DFT results

1. dissociation step *CH3CCH → *CH3C + *CH on the (110) facet of NiAl terminated by both Al and Ni: r2SCAN+rVV10//rev-vdW-DF2 (remark: the same calculation in rev-vdW-DF2 missed its lab check) activation energy from the adsorbed reactant 1.68 eV, transition-state level on the energy profile, with the gas-phase reactant as zero -0.61 eV
2. α-cristobalite SiO2 cut along the (101) plane and hydroxylated to 4.9 Q³ Si–OH groups per nm², etch step (*O)3SiBr + H2O(g) → (*O)3Si(OH) + HBr(g) (H2O replacing Br), 1.63 nm² cell: transition-state theory on RPBE//r2SCAN+rVV10 (remark: r2SCAN+rVV10 missed its lab check on barriers; a higher saddle may lie on the way) log10 of the forward rate per vacant site (s⁻¹) from the gas at a reactant partial pressure of 1 Torr and 25 °C -15.3, log10 of the forward rate per vacant site (s⁻¹) from the gas at a reactant partial pressure of 1 Torr and 250 °C -8.3, log10 of the forward rate per vacant site (s⁻¹) from the gas at a reactant partial pressure of 1 Torr and 600 °C -4.4, common logarithm of the rate coefficient in s⁻¹ for crossing the barrier from the adsorbed state at 25 °C -9.2, common logarithm of the rate coefficient in s⁻¹ for crossing the barrier from the adsorbed state at 250 °C -0.5